Relaxed structures from a DFT study of Te on As's site at the perfect screw dislocation in GaAs (F-43m)

They can include metastable forms and reference structures, such as a clean host or a free molecule. Learned potentials proposed many of the starting structures, and made any amorphous part.

The defect in the dipole's cell (As287Ga288Te, charge -1), relaxed in r2SCAN:
576
Lattice="21.2493 -19.6576 2.0034 20.655 19.6576 -2.0062 0 0 16.0337" pbc="T T T"
Ga 30.108 10.232 -0.974
As 13.844 9.348 -0.756
As 27.778 9.463 -0.758
Ga 13.84 6.896 -0.683
As 25.462 6.181 -0.568
Ga 16.157 10.181 -0.598
Ga 23.124 10.262 -0.57
As 16.156 12.633 -0.562
Ga 25.429 13.564 -0.596
As 18.512 6.121 -0.508
Ga 20.822 6.965 -0.491
As 20.812 9.42 -0.532
As 23.116 12.719 -0.508
Ga 18.462 13.477 -0.472
Ga 18.54 3.669 -0.365
As 18.441 15.931 -0.325
Ga 20.737 16.787 -0.294
Ga 40.714 0.398 0.025
As 20.657 19.236 -0.029
Ga 33.76 0.257 0.064
Ga 5.787 0.486 0.112
As 25.693 -3.669 0.382
Ga 14.122 -2.955 0.379
As 5.688 2.926 0.383
Ga 28.005 -2.83 0.452
Ga 35.992 3.613 0.452
As 33.701 2.736 0.644
Ga 8.003 3.7 0.617
As 11.852 -3.881 0.692
As 8.01 6.165 0.729
As 30.415 -6.926 0.826
Ga 11.811 -6.297 0.772
Ga 30.088 0.121 0.809
Ga 31.295 6.941 0.908
As 10.339 9.404 0.974
As 31.29 9.404 0.979
As 9.46 -6.969 1.119
Ga 10.331 6.945 1.057
Ga 32.73 -6.129 1.201
As 28.936 6.254 1.22
Ga 12.673 10.17 1.207
As 32.712 -3.66 1.267
As 12.727 2.784 1.326
Ga 26.612 10.289 1.285
Ga 28.856 3.841 1.425
As 15.021 6.085 1.365
Ga 24.298 6.999 1.447
As 17.329 9.374 1.421
As 24.296 9.455 1.418
As 26.615 12.749 1.359
Ga 14.991 13.44 1.436
Ga 7.041 -2.764 1.527
Ga 15.032 3.63 1.515
As 21.988 6.154 1.521
Ga 17.334 6.92 1.472
Ga 19.639 10.216 1.473
As 19.63 12.67 1.524
Ga 21.937 13.516 1.521
As 4.74 -3.635 1.583
Ga 35.036 -2.933 1.605
As 26.608 2.881 1.594
As 10.711 -0.567 1.659
As 19.708 2.848 1.675
Ga 22.011 3.698 1.659
As 21.904 15.968 1.679
Ga 12.945 0.37 1.914
Ga 26.6 0.4 1.924
As 17.499 -0.455 2.017
As 34.98 -0.491 2.024
As 24.325 -0.406 1.995
Ga 2.278 0.44 2.004
Ga 19.792 0.4 1.96
As 6.958 -0.33 2.094
Ga 37.268 0.371 2.051
As 20.005 -16.807 2.295
Ga 22.306 -15.953 2.308
As 22.194 -3.696 2.285
Ga 17.57 -2.906 2.269
Ga 24.498 -2.847 2.323
As 22.285 -13.498 2.443
As 19.923 -6.988 2.439
Ga 22.234 -6.147 2.441
As 15.268 -3.753 2.4
As 37.189 2.817 2.402
Ga 4.533 3.733 2.406
Ga 17.631 -12.739 2.495
Ga 24.596 -12.659 2.515
As 17.623 -10.282 2.543
As 24.596 -10.202 2.543
Ga 19.936 -9.443 2.49
Ga 15.279 -6.207 2.537
As 15.319 -13.577 2.597
As 26.916 -6.9 2.6
As 29.267 -3.612 2.605
Ga 10.612 -2.912 2.612
Ga 26.911 -9.354 2.674
As 9.175 3.013 2.718
Ga 32.497 3.652 2.74
Ga 12.966 -9.48 2.759
As 12.968 -7.029 2.772
Ga 29.251 -6.084 2.774
As 32.477 6.112 2.85
Ga 30.112 10.249 3.037
Ga 9.076 0.61 3.067
As 11.525 6.106 3.13
As 33.931 -7.042 3.194
Ga 8.289 -6.097 3.187
Ga 29.931 0.621 3.209
Ga 11.524 3.641 3.225
Ga 31.584 -2.907 3.329
As 30.136 3.037 3.306
Ga 13.848 6.905 3.329
Ga 27.765 7.037 3.27
As 13.844 9.358 3.256
As 27.776 9.486 3.264
As 8.315 -3.626 3.361
As 25.459 6.189 3.446
Ga 16.16 10.18 3.411
Ga 23.12 10.255 3.439
As 16.158 12.632 3.449
Ga 25.425 13.554 3.406
As 18.504 6.11 3.502
Ga 20.815 6.956 3.518
As 20.809 9.412 3.477
As 23.114 12.711 3.499
Ga 18.465 13.477 3.538
As 36.237 -3.767 3.58
Ga 3.546 -2.829 3.647
As 16.217 2.809 3.582
Ga 18.528 3.654 3.646
Ga 25.457 3.732 3.583
Ga 38.531 -2.911 3.704
As 23.16 2.885 3.691
As 18.442 15.93 3.688
Ga 20.737 16.788 3.72
As 38.49 -0.46 3.984
As 3.387 -0.391 3.99
As 20.935 -0.43 3.993
As 27.815 -0.352 3.971
Ga 16.263 0.371 3.963
Ga 23.205 0.435 3.967
Ga 40.768 0.4 4.021
As 20.657 19.236 4.008
As 13.935 -0.482 4.066
Ga 5.654 0.442 4.074
Ga 33.907 0.362 4.108
As 23.48 -16.769 4.288
Ga 18.836 -15.996 4.337
As 18.73 -3.73 4.29
Ga 21.029 -2.879 4.258
Ga 18.759 -6.183 4.437
As 25.687 -3.646 4.391
Ga 14.078 -2.926 4.386
As 31.671 -0.582 4.391
As 5.71 2.909 4.393
As 18.807 -13.539 4.477
As 25.762 -13.472 4.526
Ga 21.116 -12.696 4.458
As 21.107 -10.24 4.497
Ga 23.421 -9.401 4.531
As 16.451 -7.022 4.527
As 23.409 -6.945 4.471
Ga 27.998 -2.793 4.466
Ga 35.993 3.629 4.463
Ga 14.151 -12.76 4.645
Ga 16.458 -9.476 4.564
Ga 25.726 -6.103 4.56
As 33.684 2.787 4.648
Ga 28.076 -12.651 4.695
As 14.145 -10.308 4.714
As 28.079 -10.201 4.7
As 11.744 -3.661 4.678
Ga 7.997 3.834 4.677
As 30.417 -6.969 4.841
Ga 11.759 -6.145 4.772
As 7.988 6.254 4.753
Ga 30.408 -9.422 4.928
Ga 31.277 6.948 4.915
As 10.343 9.406 4.986
As 31.287 9.409 4.987
As 9.451 -6.944 5.134
Ga 10.335 6.953 5.064
Ga 32.773 -6.3 5.187
As 32.814 -3.883 5.249
As 28.94 6.211 5.234
Ga 12.677 10.16 5.236
Ga 26.598 10.301 5.298
As 12.72 2.735 5.367
Ga 28.924 3.76 5.35
As 15.014 6.069 5.379
As 17.327 9.369 5.431
As 24.289 9.454 5.429
As 26.599 12.751 5.374
Ga 14.991 13.435 5.449
Ga 7.06 -2.806 5.502
Ga 15.029 3.607 5.536
As 21.982 6.157 5.533
Ga 17.33 6.912 5.484
Ga 24.292 6.998 5.459
Ga 19.64 10.214 5.483
As 19.635 12.67 5.533
Ga 21.943 13.519 5.529
As 4.747 -3.651 5.584
Ga 35.083 -2.964 5.596
As 26.622 2.924 5.591
Ga 9.04 0.558 5.672
As 19.701 2.848 5.687
Ga 22.001 3.702 5.675
As 21.916 15.974 5.686
Ga 19.769 0.398 5.948
Ga 26.642 0.475 5.909
As 17.489 -0.463 5.97
As 35.134 -0.516 5.983
As 6.832 -0.386 6.026
As 24.362 -0.387 5.997
Ga 37.378 0.366 6.037
Ga 12.851 0.33 6.131
Ga 2.288 0.44 6.056
As 20.015 -16.809 6.304
Ga 22.313 -15.959 6.315
As 22.196 -3.689 6.299
Ga 17.559 -2.91 6.268
Ga 24.498 -2.832 6.337
As 15.26 -3.761 6.383
As 37.195 2.805 6.399
Ga 4.532 3.731 6.389
As 22.289 -13.504 6.451
Ga 17.631 -12.735 6.506
Ga 24.599 -12.663 6.525
Ga 19.936 -9.44 6.502
As 19.923 -6.985 6.453
Ga 15.276 -6.214 6.533
Ga 22.235 -6.143 6.453
As 15.318 -13.569 6.615
As 17.623 -10.278 6.557
As 24.59 -10.21 6.551
As 26.9 -6.933 6.602
As 29.224 -3.667 6.585
Ga 12.961 -9.479 6.734
Ga 26.909 -9.387 6.677
As 12.959 -7.024 6.72
As 9.17 2.872 6.652
Ga 29.226 -6.123 6.774
Ga 10.611 -3.012 6.825
Ga 32.435 3.635 6.777
As 31.649 -0.609 6.942
As 32.459 6.104 6.851
Ga 30.105 10.243 7.046
Ga 31.575 -3.044 7.14
As 10.697 -0.587 7.082
As 11.508 6.103 7.137
As 33.933 -7.058 7.24
Ga 8.268 -6.103 7.208
Ga 11.48 3.643 7.203
As 30.105 2.905 7.276
Ga 13.841 6.891 7.341
Ga 27.759 7.045 7.251
As 13.843 9.343 7.272
As 27.77 9.487 7.263
As 8.273 -3.647 7.402
Ga 16.157 10.177 7.421
Ga 25.428 13.567 7.424
As 18.511 6.121 7.514
As 25.458 6.19 7.454
Ga 20.821 6.965 7.531
As 20.811 9.42 7.49
Ga 23.123 10.264 7.45
As 16.156 12.63 7.461
As 23.116 12.72 7.513
Ga 18.462 13.474 7.546
As 36.235 -3.773 7.601
As 16.24 2.815 7.602
Ga 25.474 3.733 7.602
Ga 38.526 -2.916 7.717
Ga 3.561 -2.822 7.652
As 23.168 2.888 7.697
Ga 18.538 3.669 7.66
As 18.441 15.927 7.698
Ga 20.736 16.784 7.726
As 27.733 -0.411 7.94
Ga 33.799 0.294 7.918
As 38.463 -0.47 8.028
As 3.489 -0.38 8.012
As 20.909 -0.423 7.999
Ga 16.428 0.38 7.974
Ga 23.197 0.436 7.962
Ga 40.736 0.396 8.047
As 20.656 19.232 8
As 14.186 -0.503 8.057
Ga 5.791 0.486 8.132
Ga 29.923 0.595 8.191
As 23.478 -16.767 8.303
Ga 18.837 -15.995 8.343
As 18.719 -3.723 8.298
Ga 21.022 -2.872 8.268
Ga 18.751 -6.178 8.447
As 25.683 -3.664 8.391
Ga 14.123 -2.953 8.398
As 5.689 2.925 8.403
As 18.809 -13.541 8.483
As 25.765 -13.473 8.538
Ga 21.118 -12.699 8.464
As 21.107 -10.245 8.504
Ga 23.419 -9.405 8.541
As 16.439 -7.015 8.538
As 23.406 -6.952 8.48
Ga 28 -2.833 8.482
Ga 35.97 3.597 8.456
Ga 16.447 -9.473 8.575
Ga 25.721 -6.116 8.566
As 33.661 2.725 8.625
Ga 8.004 3.7 8.636
Ga 14.13 -12.748 8.656
Ga 28.071 -12.632 8.74
As 14.125 -10.284 8.721
As 28.076 -10.187 8.726
As 11.854 -3.878 8.71
As 8.011 6.165 8.748
As 30.406 -6.964 8.845
Ga 11.812 -6.293 8.79
Ga 30.41 -9.418 8.94
Ga 31.286 6.959 8.917
As 10.337 9.405 8.997
As 31.292 9.418 8.997
As 9.46 -6.961 9.136
Ga 10.331 6.947 9.078
Ga 32.734 -6.207 9.182
As 32.743 -3.762 9.212
As 28.938 6.262 9.218
Ga 12.667 10.185 9.23
As 12.726 2.786 9.347
Ga 28.953 3.836 9.275
Ga 26.61 10.299 9.307
As 15.018 6.091 9.391
As 17.326 9.378 9.444
As 24.295 9.46 9.439
As 26.615 12.756 9.381
Ga 14.977 13.455 9.448
Ga 7.041 -2.763 9.546
Ga 15.03 3.635 9.538
As 21.99 6.157 9.544
Ga 17.333 6.924 9.493
Ga 24.299 7.004 9.465
Ga 19.637 10.219 9.494
As 19.626 12.673 9.546
Ga 21.933 13.517 9.541
As 4.74 -3.633 9.604
Ga 35.041 -2.941 9.588
As 26.665 2.902 9.58
As 10.711 -0.565 9.677
As 19.709 2.849 9.7
Ga 22.011 3.7 9.684
As 21.9 15.969 9.701
Ga 12.945 0.372 9.934
Ga 26.615 0.427 9.925
As 17.502 -0.454 10.046
As 34.902 -0.508 9.962
As 24.339 -0.397 9.999
Ga 37.212 0.348 10.029
Ga 2.277 0.439 10.027
Ga 19.795 0.402 10
As 6.959 -0.329 10.115
As 20.01 -16.81 10.314
Ga 22.309 -15.954 10.327
As 22.2 -3.692 10.302
Ga 17.572 -2.905 10.292
Ga 24.506 -2.839 10.343
As 15.27 -3.751 10.42
As 37.169 2.797 10.403
Ga 4.533 3.734 10.424
As 22.283 -13.501 10.462
Ga 17.624 -12.748 10.51
Ga 24.594 -12.662 10.533
Ga 19.933 -9.446 10.508
As 19.923 -6.99 10.457
Ga 22.234 -6.144 10.459
As 15.308 -13.59 10.609
As 17.62 -10.288 10.559
As 24.591 -10.207 10.56
As 26.906 -6.913 10.612
Ga 15.281 -6.205 10.556
As 29.264 -3.644 10.575
Ga 10.613 -2.909 10.63
Ga 26.904 -9.362 10.69
Ga 30.126 0.57 10.677
As 9.176 3.016 10.738
Ga 12.968 -9.475 10.776
As 12.97 -7.025 10.79
Ga 29.234 -6.094 10.781
Ga 32.48 3.646 10.754
As 32.485 6.11 10.845
Ga 31.595 -2.852 11.15
Ga 9.076 0.612 11.085
Ga 30.116 10.252 11.054
As 33.914 -7.026 11.224
Ga 8.29 -6.093 11.206
As 30.142 2.971 11.193
Ga 11.524 3.646 11.245
As 11.524 6.112 11.151
Ga 27.775 7.035 11.266
As 13.834 9.381 11.283
As 27.782 9.484 11.278
As 8.316 -3.624 11.38
Ga 13.842 6.922 11.351
Ga 16.152 10.195 11.429
Ga 25.425 13.555 11.427
As 18.504 6.112 11.52
As 25.47 6.189 11.458
Ga 20.815 6.959 11.536
As 20.808 9.414 11.496
Ga 23.12 10.257 11.458
As 16.143 12.649 11.467
As 23.113 12.712 11.518
As 36.211 -3.754 11.596
As 16.218 2.81 11.601
Ga 25.487 3.729 11.564
Ga 18.452 13.487 11.556
Ga 38.507 -2.909 11.716
Ga 3.542 -2.83 11.668
As 23.187 2.884 11.703
Ga 18.529 3.657 11.667
As 18.421 15.941 11.707
Ga 20.72 16.792 11.738
As 27.981 -0.309 11.855
As 38.434 -0.46 11.989
As 3.386 -0.391 12.012
As 20.978 -0.422 12.022
Ga 16.262 0.372 11.986
Ga 23.267 0.433 12
Ga 40.725 0.396 12.032
As 20.633 19.24 12.017
As 31.515 -0.676 12.129
As 13.935 -0.481 12.086
Ga 33.739 0.236 12.083
Ga 5.652 0.443 12.094
As 23.48 -16.77 12.308
Ga 18.819 -16.006 12.347
As 18.742 -3.726 12.308
Ga 21.044 -2.873 12.279
As 25.727 -3.627 12.394
Ga 14.079 -2.925 12.405
Ga 28.048 -2.743 12.438
As 5.71 2.911 12.411
As 18.8 -13.547 12.492
As 25.764 -13.47 12.543
Ga 21.111 -12.698 12.474
As 21.107 -10.24 12.513
Ga 23.422 -9.395 12.548
As 16.456 -7.02 12.544
As 23.419 -6.937 12.486
Ga 18.765 -6.18 12.455
Ga 35.981 3.607 12.469
Ga 16.461 -9.475 12.581
Ga 25.737 -6.085 12.573
As 33.688 2.723 12.618
Ga 14.153 -12.76 12.659
Ga 28.077 -12.644 12.713
As 14.15 -10.307 12.729
As 28.081 -10.193 12.716
As 11.745 -3.659 12.696
Ga 7.997 3.84 12.695
Ga 11.761 -6.143 12.79
As 7.99 6.261 12.77
Ga 30.406 -9.397 12.945
As 30.418 -6.944 12.853
Ga 31.307 6.943 12.912
As 10.34 9.426 13.003
As 31.294 9.405 13.001
Ga 10.335 6.969 13.082
As 9.453 -6.942 13.153
Ga 32.76 -6.208 13.209
As 32.759 -3.792 13.224
Ga 28.914 3.769 13.193
As 28.967 6.211 13.228
Ga 12.665 10.207 13.259
Ga 26.604 10.291 13.314
As 12.72 2.736 13.383
As 15.013 6.073 13.393
As 17.325 9.375 13.445
As 24.293 9.45 13.445
As 26.601 12.743 13.392
Ga 7.06 -2.806 13.52
As 21.988 6.155 13.547
Ga 17.328 6.918 13.499
Ga 24.297 6.993 13.468
Ga 19.637 10.219 13.498
As 19.63 12.675 13.546
Ga 14.977 13.459 13.471
Ga 21.94 13.522 13.545
As 4.746 -3.651 13.604
Ga 35.034 -2.935 13.612
As 26.649 2.918 13.586
Ga 15.028 3.61 13.551
Ga 9.04 0.56 13.69
As 19.713 2.848 13.701
Ga 22.016 3.701 13.682
As 21.911 15.978 13.699
Ga 26.839 0.466 13.865
As 17.502 -0.462 13.985
As 35.031 -0.499 14.02
As 6.832 -0.386 14.043
As 24.498 -0.371 14.016
Ga 37.289 0.348 14.045
Ga 19.786 0.398 13.963
Ga 12.847 0.33 14.147
Ga 2.271 0.441 14.069
As 20 -16.811 14.318
Ga 22.302 -15.96 14.329
As 22.225 -3.677 14.314
Ga 17.564 -2.909 14.283
Ga 24.537 -2.823 14.343
As 15.264 -3.759 14.399
As 37.18 2.798 14.416
Ga 4.529 3.734 14.404
As 22.287 -13.504 14.467
Ga 17.627 -12.741 14.522
Ga 24.599 -12.657 14.541
Ga 19.938 -9.438 14.519
As 19.932 -6.98 14.469
Ga 15.28 -6.212 14.549
Ga 22.246 -6.135 14.468
As 15.315 -13.582 14.627
As 17.625 -10.28 14.573
As 24.596 -10.202 14.567
As 26.917 -6.91 14.616
As 29.266 -3.602 14.591
Ga 12.967 -9.477 14.749
Ga 26.916 -9.368 14.691
As 12.962 -7.023 14.736
As 9.17 2.873 14.668
Ga 32.629 3.653 14.738
Ga 29.24 -6.06 14.78
Ga 10.609 -3.013 14.842
As 32.48 6.109 14.863
As 10.694 -0.587 15.099
As 11.509 6.106 15.15
Ga 8.268 -6.105 15.225
Ga 31.61 -2.85 15.163
As 31.663 -0.431 15.176
Ga 11.479 3.645 15.217
As 33.909 -7 15.269
Te 30.127 2.778 15.327
Ga 27.767 7.013 15.264
As 8.272 -3.649 15.419
As 36.206 -3.75 15.621
As 16.242 2.813 15.613
Ga 25.488 3.727 15.603
Ga 38.501 -2.905 15.741
Ga 3.558 -2.82 15.667
As 23.181 2.884 15.706
As 38.432 -0.457 16.036
As 3.485 -0.378 16.022
As 20.944 -0.419 16.004
As 27.831 -0.401 16.045
Ga 16.426 0.378 15.982
Ga 23.248 0.43 15.954
As 14.185 -0.505 16.069
As 23.473 -16.765 16.317
As 18.728 -3.719 16.311
Ga 21.033 -2.869 16.277
Ga 18.821 -16 16.359
As 18.806 -13.544 16.5
Ga 21.114 -12.7 16.479
As 21.108 -10.245 16.521
As 23.411 -6.952 16.497
Ga 18.756 -6.174 16.461
As 25.766 -13.468 16.554
Ga 16.453 -9.468 16.59
Ga 23.421 -9.404 16.556
As 16.444 -7.011 16.553
Ga 25.727 -6.117 16.58
Ga 14.149 -12.739 16.67
As 14.132 -10.277 16.737
As 28.081 -10.173 16.742
Ga 28.073 -12.622 16.756
Ga 30.413 -9.389 16.956
